We ran transition-state theory on ωB97M-V//r2SCAN+rVV10 on bis(cyclopentadienyl)dimethylhafnium adsorbed on a full inhibitor layer of trimethoxy(propyl)silane (bound by Si(nPr)(OMe)3 + H* → SiC5H13O2* + CH4O; 2.5 per nm²) on amorphous HfO2 film surface with an areal OH density of 6.7/nm² (1.19 nm² cell) (remark: not checked against measurements; one patch of a glass that a learned potential made; with estimated vibrations) and found that its Arrhenius activation energy of molecular desorption (250 °C) is 0.68 eV, its log10 of the rate constant of molecular desorption in s⁻¹ (150 °C) is 9.7, its log10 of the rate constant of molecular desorption in s⁻¹ (250 °C) is 11.3 and its log10 of the rate constant of molecular desorption in s⁻¹ (350 °C) is 12.3.

When RuO4 adsorbed on a full inhibitor layer of pivalic acid (bound by tBuCOOH + NH2* → C5H9O2* + NH3; 3.4 per nm²), less one molecule per cell, on amorphous Si3N4 with 4.3 NH2 and 4.3 NH per nm² (1.16 nm² cell) is calculated with transition-state theory on rev-vdW-DF2//r2SCAN+rVV10 (remark: not checked against measurements; one patch of a glass that a learned potential made; the slab has a lower form; with estimated vibrations), the Arrhenius activation energy of molecular desorption (250 °C) is 0.48 eV, the log10 of the rate constant of molecular desorption in s⁻¹ (150 °C) is 9.7, the log10 of the rate constant of molecular desorption in s⁻¹ (250 °C) is 10.8 and the log10 of the rate constant of molecular desorption in s⁻¹ (350 °C) is 11.5.

When tetrakis(dimethylamido)zirconium adsorbed on a full inhibitor layer of bis(dimethylamino)dimethylsilane (bound by SiMe2(NMe2)2 → SiC4H12N* + C2H6N*; 1.1 per nm²) on pristine (100) surface of TiN (1.78 nm² cell) is calculated with transition-state theory on r2SCAN+rVV10 (remark: not checked against measurements; with estimated vibrations), the Arrhenius activation energy of molecular desorption (250 °C) is 0.75 eV, the log10 of the prefactor of molecular desorption in s⁻¹ (250 °C) is 19.0, the log10 of the rate constant of molecular desorption in s⁻¹ (150 °C) is 10.0, the log10 of the rate constant of molecular desorption in s⁻¹ (250 °C) is 11.7 and the log10 of the rate constant of molecular desorption in s⁻¹ (350 °C) is 12.9.

We ran transition-state theory on HSE06-D3(BJ)//r2SCAN+rVV10 on tricarbonyl(2,3-dimethylbutadiene)ruthenium adsorbed on a full inhibitor layer of trimethoxy(propyl)silane (bound by Si(nPr)(OMe)3 + H* → SiC5H13O2* + CH4O; 2.8 per nm²), less one molecule per cell, on amorphous SiO2 film surface with an areal OH density of 4.1/nm² (1.45 nm² cell) (remark: not checked against measurements; one patch of a glass that a learned potential made; the slab has a lower form; with estimated vibrations) and found that its Arrhenius activation energy of molecular desorption (250 °C) is 0.81 eV, its log10 of the rate constant of molecular desorption in s⁻¹ (150 °C) is 8.7, its log10 of the rate constant of molecular desorption in s⁻¹ (250 °C) is 10.6 and its log10 of the rate constant of molecular desorption in s⁻¹ (350 °C) is 11.9.

When pyridine adsorbed on amorphous Ta2O5 film surface with an areal OH density of 4.7/nm² (1.27 nm² cell) is calculated with transition-state theory on r2SCAN+rVV10 (remark: not checked against measurements; one patch of a glass that a learned potential made; the slab has a lower form), the Arrhenius activation energy of molecular desorption (250 °C) is 1.32 eV, the log10 of the prefactor of molecular desorption in s⁻¹ (250 °C) is 17.0, the log10 of the rate constant of molecular desorption in s⁻¹ (150 °C) is 1.3, the log10 of the rate constant of molecular desorption in s⁻¹ (250 °C) is 4.4, the log10 of the rate constant of molecular desorption in s⁻¹ (350 °C) is 6.4 and the log10 of the rate constant of molecular desorption in s⁻¹ (450 °C) is 7.8.

When tricarbonyl(trimethylenemethane)ruthenium adsorbed on a full inhibitor layer of butylphosphonic acid (bound by BuPO3H2 + OH* → PC4H10O3* + H2O; 3.4 per nm²) on amorphous TiO2 film surface with an areal OH density of 4.1/nm² (1.46 nm² cell) is calculated with transition-state theory on HSE06-D3(BJ)//r2SCAN+rVV10 (remark: not checked against measurements; one patch of a glass that a learned potential made; with estimated vibrations), the Arrhenius activation energy of molecular desorption (250 °C) is 0.64 eV, the log10 of the rate constant of molecular desorption in s⁻¹ (150 °C) is 9.9, the log10 of the rate constant of molecular desorption in s⁻¹ (250 °C) is 11.4 and the log10 of the rate constant of molecular desorption in s⁻¹ (350 °C) is 12.3.

We ran transition-state theory on r2SCAN+rVV10 on tetrakis(dimethylamido)hafnium adsorbed on a full inhibitor layer of hexanethiol (bound by HexSH → C6H13S* + ½ H2; 6.1 per nm²), less one molecule per cell, on clean tungsten (110) surface (1.48 nm² cell) (remark: not checked against measurements; the reference layer relaxed to a lower form; with estimated vibrations) and found that its Arrhenius activation energy of molecular desorption (250 °C) is 0.64 eV, its log10 of the prefactor of molecular desorption in s⁻¹ (250 °C) is 19.1, its log10 of the rate constant of molecular desorption in s⁻¹ (150 °C) is 11.5 and its log10 of the rate constant of molecular desorption in s⁻¹ (250 °C) is 12.9.

When H2O adsorbed on a full inhibitor layer of acetic acid (bound by AcOH + OH* → C2H3O2* + H2O; 5.4 per nm²) on amorphous Al2O3 film surface with an areal OH density of 7.2/nm² (1.11 nm² cell) is calculated with transition-state theory on r2SCAN+rVV10 (remark: this method missed its lab check on layers' densities and losses; one patch of a glass that a learned potential made; the slab has a lower form), the Arrhenius activation energy of molecular desorption (250 °C) is 0.97 eV, the log10 of the prefactor of molecular desorption in s⁻¹ (250 °C) is 17.4, the log10 of the rate constant of molecular desorption in s⁻¹ (150 °C) is 5.8, the log10 of the rate constant of molecular desorption in s⁻¹ (250 °C) is 8.0, the log10 of the rate constant of molecular desorption in s⁻¹ (350 °C) is 9.5 and the log10 of the rate constant of molecular desorption in s⁻¹ (450 °C) is 10.6.